A Zn atom (bonded to 4 O; 3.57 Å from the defect) at an O vacancy holding one H (charge +1; as H on metal; the missing O was bonded to 1 In, 1 Ga and 1 Zn; nearest metals Ga at 2.0 Å, In at 2.1 Å, Zn at 2.7 Å, In at 3.1 Å and Ga at 3.4 Å) in a-InGaZnO$_{4}$ (cooling rate 270 K/ps) was studied in LAK on r2SCAN geometries (remark: such values missed their lab check; a learned potential made the glass; the sign means little, as η is near 1), where its ⁶⁷Zn quadrupole coupling C_Q (eQV_zz/h) equals 18.6 MHz.